Computed values

When Cs₂CuScI₆ (space group Fm3̄m) is calculated with r2SCAN+rVV10, the signed distance to the hull of all other phases (positive above) is 64 meV atom⁻¹.
We ran HSE06 on CsRb₂AuO₂ (space group Pnnm) and found that its calculated energy gap is 2.82 eV.
When CuCd₂InSe₄ (space group I4̄2m) is calculated with r2SCAN+rVV10, the net magnetic moment μ is 0.00 Bohr magnetons per atom.
We ran r2SCAN+rVV10 on BaCdGa (space group P6̄m2) and found that its average volume per atom is 30.1 Å^3/atom.